Calculated properties

Q: What does PBEsol ΔSCF on r²SCAN geometries give for a Sn dopant on an Al site (Sn_{Al}) in alpha-aluminium oxide (charge -1, atom: Al with 6 O at 1.90 to 1.93 Å, 3.0 Å from the defect) (remark: such values missed their lab check, which had only other elements)?
A: The Al 2p core-electron binding energy shift (ΔCEBE) relative to the pristine lattice is -0.57 eV.